formula & space group & case & method & remark & result \\
\hline
AlTi2B2 & #187 & - & r2SCAN meta-GGA & - & shear modulus of elasticity 148 GPa; Young modulus 341 GPa \\
SnRu2 & #62 & - & r2SCANh & - & calculated Eg 0.00 eV \\
BeCu2SiS4 & #121 & - & r2SCAN+rVV10 & - & B0 97 GPa \\
Ca2MnAlO5 & Ima2 & neutral O vacancy, O-rich & r2SCAN meta-GGA & - & defect formation enthalpy ΔHf 4.13 eV \\
InZr4Ge7 & #25 & neutral vacancy on the zirconium sublattice (VZr) & r2SCAN meta-GGA & - & net magnetic moment of the vacancy supercell relative to the pristine supercell 0.00 μB \\
SrPt7S8O32(011) surface & #2 & - & r2SCAN meta-GGA & perhaps lowered by a distortion & surface energy σ 0.59 J m-2 \\
PdBa4O6 & #167 & - & HSE06 hybrid DFT & - & calculated lowest direct bandgap 2.90 eV \\
TaHfN2 & #57 & - & r2SCAN, harmonic & - & minimum optical phonon frequency at q = 0 (r2SCAN, imaginary given as negative) 113 cm^-1; ω_max(Γ) (r2SCAN, no LO-TO splitting) 657 cm^-1; lowest phonon frequency at cell-doubling wave vectors from r2SCAN (negative values denote imaginary modes) 76 cm^-1; largest-magnitude imaginary frequency in the r2SCAN phonon spectrum (shown as negative, 0 if none) 0 cm^-1; ω_max (r2SCAN) 659 cm^-1; phonon DOS centroid (r2SCAN) 351 cm^-1 \\
HgMg2S3 & #43 & - & DD-RSH-CAM with spin-orbit coupling & - & calculated DD-RSH-CAM minimum direct gap minus fundamental gap 0.00 eV \\
Mn3Ni2O8 & #31 & - & r2SCAN+U+rVV10 & - & volumetric mass density 5.31 g/cm3; energy relative to the most stable decomposition products 43 meV/atom \\
Ta2BaO6 & #162 & - & HSE06 hybrid DFT & - & ΔHf -3.12 eV atom⁻¹ \\
full-Heusler SnHfNi2 & #225 & - & r2SCAN meta-GGA & - & magnetic moment per atom 0.00 μB/atom \\
fergusonite LuNbO4 & C2/c & interstitial Co & r2SCAN, against HSE06's band edges & - & donor ionisation energy (EC − ED) 0.74 eV; acceptor level above the VBM 5.03 eV; depth of the defect's deepest level from the nearer band edge 2.44 eV \\
SO3(100) surface & #14 & - & r2SCAN+rVV10 & - & surface energy σ 0.11 J m-2 \\
Sn3Fe2Mn(001) surface & #65 & - & r2SCAN meta-GGA & - & r2SCAN molecular adsorption energy of H2O -0.35 eV \\
FeMgCaNaSi4O12(110) surface & #5 & - & r2SCAN+U & - & surface energy σ 0.99 J m-2 \\